First-principles data

r²SCAN+rVV10 run on Pm-3m TmMg(110) on I4/m Nb21S8(110) finished: ideal work of separation = 2.82 J m-2, closest atomic contact across the interface = 2.85 Å, ΔΦ (TmMg relative to Nb21S8) = 0.09 eV